First-principles data

third transition state in the aqueous cleavage of the Si-Si bond of SiH(OSiH3)2-SiH3 (a cluster model of silicon's native oxide) by F⁻ with NH4⁺, 3 further explicit waters, etchant at 1 mol/L, its parts already together, associative path; at this point: 2 H transfers by B3LYP-D4/C-PCM => Si-Si distance (bond to the leaving group) 3.826 Å, magnitude of the imaginary frequency 1244 cm-1
first intermediate in the aqueous cleavage of the Si-Si bond of SiH2(NH2)-SiH3 (a cluster model of silicon-rich nitride) by HF, 3 further explicit waters, etchant at 1 mol/L, associative path; at this point: adduct by B3LYP-D4/C-PCM => Si-Si distance (bond to the leaving group) 2.355 Å, Si-F distance (new bond) 1.786 Å, angle between the new bond and the bond to the leaving group 90 degrees
second transition state in the aqueous oxidation of the Si-Si bond of Si(OH)3-Si(SiH3)2GeH3 (a cluster model of SiGe) by H2O2, 3 further explicit waters, etchant at 1 mol/L, multistep oxidation; at this point: Si-O forms, Si-Si breaks, O-O breaks and H transfer by B3LYP-D4/C-PCM => Si-Si distance (bond to the leaving group) 2.479 Å, magnitude of the imaginary frequency 467 cm-1
first intermediate in the aqueous cleavage of the Si-Si bond of SiH-Si at a corner of a ten-atom cage cut from silicon and capped with H, as on a (111) face (a cluster model of silicon) by OH⁻ with N(CH3)4⁺, 3 further explicit waters, etchant at 1 mol/L, its parts already together, associative path; at this point: adduct by B3LYP-D4/C-PCM => Si-Si distance (bond to the leaving group) 2.336 Å, Si-O distance (new bond) 1.789 Å, angle between the new bond and the bond to the leaving group 97 degrees
second transition state of aqueous Si-Si bond rupture by H2O in SiF₃-SiH₂OH, modelling silicon, 3 further explicit waters, in pure water, associative path; at this point: Si-Si breaks by B3LYP-D4/C-PCM => Si-Si distance (bond to the leaving group) 3.358 Å, magnitude of the imaginary frequency 101 cm-1
third intermediate in the aqueous cleavage of the Si-Si bond of SiF3-Si(SiH3)2GeH3 (a cluster model of SiGe) by OH⁻, 3 further explicit waters, etchant at 1 mol/L, associative path; at this point: with the bond broken and a new group on the center by B3LYP-D4/C-PCM => Si-Si distance (bond to the leaving group) 4.216 Å
intermediate in the aqueous oxidation of the Si-Si bond of SiH(OSiH3)2-SiH3 (a cluster model of silicon's native oxide) by peracetic acid with HF, 3 further explicit waters, etchant at 1 mol/L, its parts already together, multistep oxidation; at this point: adduct by B3LYP-D4/C-PCM => Si-Si distance (bond to the leaving group) 2.346 Å
the fourth intermediate in the aqueous cleavage of the Si-Si bond of SiF3-Si(OH)3 (a cluster model of silicon) by F⁻, 3 further explicit waters, etchant at 1 mol/L, associative path; at this point: with the bond broken and a new group on the center by B3LYP-D4/C-PCM => Si-Si distance (bond to the leaving group) 4.780 Å
first transition state in the aqueous cleavage of the Si-Si bond of SiH(OH)-SiH2 in the ring SiH(OH)(SiH2)5 (a cluster model of amorphous silicon) by HF, 3 further explicit waters, etchant at 1 mol/L, associative path; at this point: Si-F forms and 2 H transfers by B3LYP-D4/C-PCM => Si-Si distance (bond to the leaving group) 2.359 Å, magnitude of the imaginary frequency 538 cm-1, Si-F distance (forming bond) 2.015 Å, angle between the forming bond and the bond to the leaving group 84 degrees
the third intermediate in the aqueous cleavage of the Si-Si bond of SiHF-Si on an edge of a ten-atom cage cut from silicon and capped with H, as on a (100) face (a cluster model of silicon) by F⁻ with NH4⁺, 3 further explicit waters, etchant at 1 mol/L, its parts already together, associative path; at this point: with the bond broken and a new group on the center by B3LYP-D4/C-PCM => Si-Si distance (bond to the leaving group) 4.890 Å, Si-O distance (new bond) 2.026 Å, angle between the new bond and the bond to the leaving group 31 degrees
first intermediate in the aqueous cleavage of the Si-Si bond of SiH(NH2)2-SiH3 (a cluster model of silicon-rich nitride) by HF, 3 further explicit waters, etchant at 1 mol/L, associative path; at this point: adduct by B3LYP-D4/C-PCM => Si-Si distance (bond to the leaving group) 2.357 Å, Si-F distance (new bond) 1.752 Å, angle between the new bond and the bond to the leaving group 90 degrees
third intermediate in the aqueous cleavage of the Si-Si bond of SiH3-SiH3 (a cluster model of silicon) by F⁻, 6 further explicit waters, etchant at 1 mol/L, associative path; at this point: with the bond broken and a new group on the center by B3LYP-D4/C-PCM => Si-Si distance (bond to the leaving group) 6.334 Å